DFT results

With LAK, we obtain for Al6 Ta1 Ti1 (#65) (-3% biaxial strain in the (001) plane) a D(E) averaged from about 0.2 eV below to about 0.2 eV above E_F of 0.267 states/eV per atom.

With MS2, we obtain for LaFeO3 (R-3c) (no spin) a D(E) averaged from about 0.2 eV below to about 0.2 eV above E_F of 1.116 states/eV per atom.

With DFT-LDA, we obtain for Mo1 Re1 S4 (#187) a D(E) averaged from about 0.2 eV below to about 0.2 eV above E_F of 0.613 states/eV per atom and a largest local spin magnetic moment μ_spin of 0.002 Bohr magnetons.

With GGA-PBE, we obtain for LiAg2Cd (Fm-3m) a D(E) averaged from about 0.2 eV below to about 0.2 eV above E_F of 0.292 states/eV per atom and an average Fermi velocity of 12.11 10⁵ m/s.